| Formula | Case | Functional | Remark | Vertical charge transition level (0 → +1, at the charge-0 geometry) above the valence band edge of orthorhombic Hf₀.₅Zr₀.₅O₂ [eV] | E_relax after vertical transition (0 → +1) [eV] | ΔQ between the relaxed geometries of charge states +1 and 0 [amu^½ Å] |
|---|---|---|---|---|---|---|
| H interstitial defect in the vicinity of the orthorhombic Hf₀.₅Zr₀.₅O₂(100)/a-Al₂O₃ interface | depth of 3.5 Å in amorphous Al₂O₃ from interface 1, 1 O neighbor(s) in charge state +1, 2 Al neighbor(s) in charge state -1 | DFT-HSE06 | one site in one model; one charge is only metastable; its depth differs with its charge; this method missed its lab check; includes rebonding | 0.65 | 5.13 | 8.2 |